With r2SCAN, we obtain for BaMn2Sn2 (I4/mmm) a minimum manganese–tin bond distance d_min of 2.79 Å and a minimum barium–tin bond distance d_min of 3.68 Å.
With r2SCAN, we obtain for Sc4MgC2Sb (P-6m2) a minimum scandium–carbon bond distance d_min of 2.28 Å, a minimum scandium–antimony bond distance d_min of 3.08 Å and a dNN(Mg–Mg) of 3.37 Å.